{"formula": "Au4BaRb2Te4", "sg": "Pmm2, no. 25", "xc": "r2SCAN", "density [g/cm³]": 6.46, "energy above competing phases [meV/atom]": 33, "cohesive energy [eV/atom]": 3.18}